Calculated properties

| Compound | System | Method | Remark | Result |
|---|---|---|---|---|
| bare W(110) | band of the W-O stretch of O bonded to Mo and three W (mixed with the Mo-O stretch of O bonded to Mo and three W; the 2nd highest in wavenumber of 3 such; 2 modes per cell) at the reacting site after the step MoO2Cl* → MoO2* + Cl* (earlier: MoO2Cl2 dissociates at its bond to Cl), 1.1 nm² cell | r2SCAN+rVV10 | such values missed their lab check in r2SCAN+rVV10; other bonds also changed, which the equation doesn't show; the product may have lower forms | lowest harmonic frequency in the band 384 1/cm; max. harmonic freq. in the band 405 1/cm |
| α-cristobalite SiO2(101) surface with 4.9 single silanol groups per nm² | band of the bend of OH bonded to Si (2 modes per cell) at the reacting site before the step O-HfI3* + H2S → O-HfI2(SH)* + HI (earlier: HfI4 binds at O-H and loses I as HI), 1.6 nm² cell | r2SCAN+rVV10 | such values missed their lab check in r2SCAN+rVV10 | lowest harmonic frequency in the band 873 1/cm; max. harmonic freq. in the band 879 1/cm |
| hydroxylated α-Al2O3(0001), with 15.3 bridging OH per nm² | band of the antisymmetric Mo-Cl stretch of Cl bonded to Mo (2 modes per cell) at the reacting site before the step O-MoCl4* + H2O → O-MoCl3(OH)* + HCl (earlier: MoCl5 binds at O-H and loses Cl as HCl), 1.4 nm² cell | r2SCAN+rVV10 | such values missed their lab check in r2SCAN+rVV10; less sure, as it couples to atoms that were held | lowest harmonic frequency in the band 373 1/cm; max. harmonic freq. in the band 386 1/cm |
| bare (0001)-oriented Ru | band of the C-C stretch of CH bonded to two C and Ru (mixed with the bend of CH bonded to two C and Ru; the highest in wavenumber of 3 such; 2 modes per cell) at the reacting site before the step C5H5* → C5H4* + H* (earlier: Cp is adsorbed alone), 1.0 nm² cell | r2SCAN+rVV10 | such values missed their lab check in r2SCAN+rVV10 | lowest harmonic frequency in the band 1301 1/cm; max. harmonic freq. in the band 1306 1/cm |
| bare (111)-oriented Ir | band of the rock of CH3 bonded to Al (mixed with the Al-C stretch of CH3 bonded to Al; 2 modes per cell) at the reacting site before the step Cl* + AlMe2* → AlMe2Cl (earlier: AlMe2Cl monomer dissociates at its bond to Cl), 1.0 nm² cell | r2SCAN+rVV10 | such values missed their lab check in r2SCAN+rVV10 | lowest harmonic frequency in the band 630 1/cm; max. harmonic freq. in the band 660 1/cm |
| otherwise hydrogen-covered silicon (110) face | band of the Si-H stretch of SiH bonded to three Si (mixed with the As-H stretch of AsH2 bonded to Ge; 2 modes per cell) at the reacting site after the step AsH3(g) → AsH2* + H* (at two bonded surface atoms (bare Ge and bare Ge)), 1.3 nm² cell | r2SCAN+rVV10 | the product may have lower forms | lowest harmonic frequency in the band 2161 1/cm; max. harmonic freq. in the band 2170 1/cm |
| bare (110)-oriented Mo | band of the Mo-F stretch of F bonded to Mo and W (4 modes per cell) at the reacting site before the step WF5* → WF4* + F* (earlier: WF6 dissociates at its bond to F), 1.1 nm² cell | r2SCAN+rVV10 | such values missed their lab check in r2SCAN+rVV10 | lowest harmonic frequency in the band 302 1/cm; max. harmonic freq. in the band 361 1/cm |
| β-Si3N4(0001) with 6.0 NH2 and 6.0 NH per nm² | band of the bend of NH bonded to two Si (the higher in wavenumber of 2 such; 3 modes per cell) at the reacting site before the step N-H* + HfI4 → N-HfI3* + HI, 1.5 nm² cell | r2SCAN+rVV10 | such values missed their lab check in r2SCAN+rVV10 | lowest harmonic frequency in the band 1212 1/cm; max. harmonic freq. in the band 1232 1/cm; harmonic wavenumber ν̃ probed by a surface-normal electric field 1231 1/cm; harmonic vibrational wavenumber for polarisation in the surface plane 1218 1/cm |